Simulation summary

Within PET-MAD-S 1.6 (machine-learned potential), InAlGe2 (space group P4/mmm) is found to have a ΔH_f of 0.28 eV per atom. Within DFT (r2SCAN), B3P2Sb (space group P3m1) (-0.5% biaxial strain in the (0001) plane) is found to have a volume per atom of 13.6 Å³/atom. intermetallic Nb4Ti2Mo3 (space group P-3m1, trigonal) was studied in DFT (LDA), where its density of electronic states g(E) within roughly 0.2 eV on either side of the Fermi level equals 1.190 states/eV per atom. Within r²SCAN+D3(BJ), AlGa2AsO7 (space group Cm, monoclinic) (fixed AlGa2PO7 cell) is found to have a one-third of the trace of the high-frequency dielectric tensor of 3.261 and a static refractive index n(0) averaged over directions of 1.806. Within DFT-PBEsol, ZnSiPSb (space group Cc, monoclinic) (remark: doubtful) is found to have an ε_s of 15.7. Within DFT-PBEsol, InBiSbTe (space group P-1, triclinic) is found to have a ΔH_f of -0.10 eV per atom. Within PBE0, the hafnium platinum silicide HfPtSi (space group F-43m, cubic) ([001] axis strained uniaxially by -1%) is found to have a calculated E_g^dir of 3.635 eV. the cesium sodium telluride CsNaTe (space group P-6m2, hexagonal) was studied in vdW-DF3-opt1, where its m_e* equals 0.23 m₀. Sr2Li2CoO2S2 (space group I4/mmm) (+0.75% uniaxial strain along [001]) was studied in PBEsol+DMFT, where its max. long-lived d moment (PM state) equals 2.802 Bohr magnetons and its maximum instantaneous local moment of a d shell equals 2.848 Bohr magnetons. InAl2NP2 (space group I-4m2, tetragonal) was studied in MACE-MPA-0 (machine-learned potential), where its G_VRH equals 38.96 GPa, its Young's modulus E in the Hill approximation equals 103.9 GPa, its elastic modulus C11 equals 172.9 GPa, its elastic modulus C12 equals 64.17 GPa, its elastic modulus C13 equals 85.17 GPa and its elastic modulus C33 equals 123.4 GPa. intermetallic Sc3Zn2Al (space group P-3m1, trigonal) was studied in DFT-PBEsol, where its density of electronic states g(E) within roughly 0.2 eV on either side of the Fermi level equals 0.793 states/eV per atom, its G_VRH equals 48.11 GPa, its Young's modulus E in the Hill approximation equals 120.8 GPa, its elastic modulus C11 equals 168.2 GPa, its elastic modulus C12 equals 49.40 GPa and its elastic modulus C13 equals 28.17 GPa. Within MACE-MPA-0 (machine-learned potential), SrSn2TeS2 (space group C2) (remark: doubtful: the cell and its end members may not have kept one structure) is found to have a ΔH_mix relative to SrSn2Te3 (Immm) and SrSn2S3 (Immm) of 21.77 meV per atom.